{"formula": "BiTeS", "sg": "#12", "case": "ε_[010] = +1.2%, uniaxial", "xc": "DFT-PBEsol", "volume [Å^3/atom]": 30}